crystal & symmetry & system & functional & remark & result \\
\hline
triclinic ordered Ta0.5Nb0.5As0.5P0.5 & P1 & Si substituting for P (Si_P) (next to 2 Nb and 4 Ta), substituted fraction x = 1/12 & HSE06 & - & substitutional energy 1.59 eV \\
monoclinic ordered Mg0.4Cd0.6S0.2Se0.8 & Cm & neutral missing Mg atom (V_Mg) (next to 3 S and 1 Se), 30-atom supercell & HSE06 & doubtful: the run may have ended in a false, metastable or unconverged electronic or spin state & calculated maximum gap around the Fermi energy 1.955 eV \\